Computed values

RPA+ on r²SCAN's orbitals predicts that zirconium interstitial migration in SiC (carborundum) (4H, +4 charge state) (remark: this method missed its lab check) has a migration energy barrier E_m within the (0 0 1) plane of 2.00 eV.

r²SCAN with HSE06 band edges gives an aluminum dopant on a zinc site in inverse spinel dizinc stannate (Imma) (growth environment most conducive to this defect, lattice site 4c (0.25, 0.25, 0.25)) (remark: further charges may be stable) a formation energy with the Fermi level at midgap of -0.91 eV.

r²SCAN with HSE06 band edges predicts that a lanthanum dopant on a strontium site in Sr7HfB6O18 (R-3) (Wyckoff site 3a, (x, y, z) = (0, 0, 0), atomic chemical potentials minimizing the defect formation energy) (remark: further charges may be stable) has a ΔE_f(q = +1) with the Fermi energy at the VBM of -3.55 eV.

r2SCAN meta-GGA predicts that the Ru2LaP2 (103) surface (I4/mmm) (terminated by Ru over P) has a vertical relaxation of surface ruthenium (negative towards the centre of the slab) of -0.18 Å.

HSE06 hybrid DFT gives the complex formed by an aluminum dopant on a tin site and a tantalum dopant on a tin site in rutile tin(IV) oxide (P42/mnm) a (+1/0) CTL above the VBM of 0.39 eV and a (+1/0) CTL below the CBM of 2.46 eV.

HSE06 hybrid DFT predicts that the C6H4CuN5 (122) surface (P-1) (terminated by CuN over N, from the bulk band edges) has an IP of 5.4 eV.

r²SCAN+rVV10 gives CaSO4·2H2O (C2/c) an electron affinity (EA) of a single layer of 1.13 eV, a monolayer thickness between outermost atomic centers of 6.70 Å, a basal spacing of the crystal of 7.63 Å and a shortest interatomic distance between layers of 1.84 Å.

r²SCAN with HSE06 band edges gives a cadmium-site vacancy in Cd2Na3AsO6 (C2/m) an unpaired electron count at charge +1 of 1, an unpaired electron count at charge 0 of 0.00, an unpaired electron count at charge -1 of 1 and an unpaired electron count at charge -2 of 0.00.